According to DFT-r2SCAN, a Si_Y-Al_Y pair in cubic Y2O3 (Ia-3, no. 206) (Q = +1 e, one Y site with CN = 6, d(Y–O) = 2.28 Å, the other with CN = 6, d(Y–O) = 2.25–2.33 Å) (remark: such values missed their lab check, which had only other elements) has an initial-state Y 3d binding-energy shift from the perfect crystal (one atom 2.7 Å from the defect's centre) of 0.45 eV, an initial-state Y 3d binding-energy shift from the perfect crystal (one atom 3.0 Å from the defect's centre) of 0.47 eV, an initial-state Y 3d binding-energy shift from the perfect crystal (one atom 3.1 Å from the defect's centre) of 0.46 eV, an initial-state Y 3d binding-energy shift from the perfect crystal (one atom 3.6 Å from the defect's centre) of 0.56 eV, an initial-state Y 3d binding-energy shift from the perfect crystal (one atom 4.6 Å from the defect's centre, the lower in value of 2 sorts there) of 0.22 eV and an initial-state Y 3d binding-energy shift from the perfect crystal (one atom 4.6 Å from the defect's centre, the higher in value of 2 sorts there) of 0.29 eV.